Computed values

| crystal | case | method | remark | ¹⁷O quadrupole coupling constant (C_Q) [MHz] |
|---|---|---|---|---|
| amorphous In-Ga-Zn oxide (In:Ga:Zn = 1:3:2) | O atom (bonded to 1 In, 1 Ga and 1 Zn at 1.81 to 2.08 Å), defect-free, quenched sample 7 | HSE06 on r2SCAN geometries | such values missed their lab check; a learned potential made the glass | 4.49 |
| amorphous-phase In2O3 | O atom (bonded to 3 In at 2.06 to 2.18 Å), defect-free, melt-quenched sample 3 | LAK on r2SCAN geometries | such values missed their lab check; a learned potential made the glass | 2.62 |
| amorphous InGaZnO4 (cooled at 3 K/ps) | O atom (bonded to 2 In, 1 Ga and 1 Zn; 3.07 Å from the defect) at an O vacancy holding one H (charge -1; as H on metal; the missing O was bonded to 2 In, 1 Ga and 1 Zn; nearest metals In at 1.3 Å, In at 2.1 Å, Ga at 2.3 Å, Zn at 2.7 Å and Ga at 3.4 Å) | HSE06 on r2SCAN geometries | such values missed their lab check; a learned potential made the glass; metals trap two of the electrons, and in HSE06 such forms are almost never as stable as charge +1 | -3.08 |